Calculated properties

[PBEsol+SOC] K2Te3 in Pnma, Bi incorporated on the Te sublattice (6-fold site), site fraction 1/24: total spin moment m_s of the cell = 0.960 μB, largest atomic spin magnetic moment = 0.220 μB, maximum absolute site-resolved orbital moment m_orb = 0.031 μB
[WC] SnPtO4 in I41md, F substituting for O (next to 1 Pt and 2 Sn), 1 in 16: total spin moment m_s of the cell = 1 μB, largest atomic spin magnetic moment = 0.540 μB
[HISS] Fe3H4O2F8 in C2/m, neutral O vacancy, 34-atom supercell (remark: not the ground state): total spin moment m_s of the cell = 28 μB, largest atomic spin magnetic moment = 4.351 μB
[r2SCAN] Ba3MoO6 in R-3, Nb incorporated on the Mo sublattice (site 2 of 2), site fraction 1/4: total spin moment m_s of the cell = 1 μB, largest atomic spin magnetic moment = 0.114 μB
[r2SCAN+rVV10] langasite-type Sr3Fe3Si2NbO14, Ga incorporated on the Si sublattice, site fraction 1/6 (remark: not the ground state): total spin moment m_s of the cell = 44 μB, largest atomic spin magnetic moment = 3.866 μB
[PBEsol] L12 Pt3Sn in Pm-3m, Ru incorporated on the Sn sublattice, site fraction 1/8 (remark: doubtful): total spin moment m_s of the cell = 4.37 μB
[PBEsol] wurtzite InP, Ta incorporated on the In sublattice, site fraction 1/18 (remark: doubtful): total spin moment m_s of the cell = 0.250 μB, largest atomic spin magnetic moment = 0.102 μB
[LAK] scheelite-type ScVO4 in I41/a, Re incorporated on the vanadium sublattice, site fraction 1/8: total spin moment m_s of the cell = 2 μB, largest atomic spin magnetic moment = 1.555 μB
[PBEsol] ScInAlN3 in P3m1, Pb incorporated on the In sublattice (site 1 of 2), site fraction 1/6 (remark: doubtful): total spin moment m_s of the cell = 0.109 μB, largest atomic spin magnetic moment = 0.018 μB
[LDA] chalcopyrite AgAlS2 in I-42d, Rh incorporated on the Al sublattice, site fraction 1/8: total spin moment m_s of the cell = 2 μB, largest atomic spin magnetic moment = 1.022 μB
[DD-RSH-CAM] CsSrCO3F in Amm2, La incorporated on the Sr sublattice, site fraction 1/4 (remark: doubtful): total spin moment m_s of the cell = 0.250 μB, largest atomic spin magnetic moment = 0.120 μB
[r2SCAN+D3(BJ)] MgRhF6 in R-3, Bi incorporated on the Rh sublattice, site fraction 1/4 (remark: doubtful: the cell isn't fully relaxed): total spin moment m_s of the cell = 4 μB, largest atomic spin magnetic moment = 0.640 μB